[LAK on r2SCAN geometries] amorphous InGaZnO4 of low density (5.53 g/cm³), O atom (bonded to 1 In, 1 Ga and 1 Zn; 2.24 Å from the defect) at interstitial H (charge -1; as a hydroxyl; nearest metals In at 2.5 Å, In at 2.7 Å, Ga at 2.9 Å, In at 3.0 Å and Ga at 3.0 Å) (remark: such values missed their lab check; a learned potential made the glass; it may ionize in a larger cell; metals trap two of the electrons, and in HSE06 such forms are almost never as stable as charge +1): oxygen-17 quadrupolar coupling C_Q = 5.23 MHz